Computed values

SrCuAs2 (strontium copper arsenide) (space group Cmcm, orthorhombic) | r2SCAN | reflectance at a wavelength of 450 nm: 35 % | reflectance at a wavelength of 550 nm: 40 % | reflectance at a wavelength of 633 nm: 49 % | reflectance at a wavelength of 650 nm: 51 %
Zr2NbGe6 (zirconium niobium germanide) (space group C222, orthorhombic) | r2SCAN | reflectance at a wavelength of 450 nm: 58 % | reflectance at a wavelength of 550 nm: 57 % | reflectance at a wavelength of 633 nm: 56 % | reflectance at a wavelength of 650 nm: 57 %
BaZn (space group Pm-3m) | r2SCAN | reflectance at a wavelength of 450 nm: 68 % | reflectance at a wavelength of 550 nm: 60 % | reflectance at a wavelength of 633 nm: 52 % | reflectance at a wavelength of 650 nm: 50 %
Ta-Ir-Zn compound Ta4Ir5Zn (space group P4/mmm, tetragonal) | r2SCAN | reflectance at a wavelength of 450 nm: 54 % | reflectance at a wavelength of 550 nm: 51 % | reflectance at a wavelength of 633 nm: 47 % | reflectance at a wavelength of 650 nm: 46 %
YZrSb2 (yttrium zirconium antimonide) (space group R-3m, rhombohedral) | r²SCAN+rVV10 | reflectance at a wavelength of 450 nm: 40 % | reflectance at a wavelength of 550 nm: 40 % | reflectance at a wavelength of 633 nm: 40 % | reflectance at a wavelength of 650 nm: 40 %
Ba-Ag-Au compound BaAgAu10 (space group Pmmm, orthorhombic) | r2SCAN | reflectance at a wavelength of 450 nm: 48 % | reflectance at a wavelength of 550 nm: 55 % | reflectance at a wavelength of 633 nm: 57 % | reflectance at a wavelength of 650 nm: 58 %
Ge2SbTe4 (space group C2/m, monoclinic) | r²SCAN+rVV10 | reflectance at a wavelength of 450 nm: 61 % | reflectance at a wavelength of 550 nm: 59 % | reflectance at a wavelength of 633 nm: 56 % | reflectance at a wavelength of 650 nm: 56 %
Ni3TiTe4 (nickel titanium telluride) (space group P-43m, cubic) | r2SCAN | reflectance at a wavelength of 450 nm: 44 % | reflectance at a wavelength of 550 nm: 31 % | reflectance at a wavelength of 633 nm: 35 % | reflectance at a wavelength of 650 nm: 36 %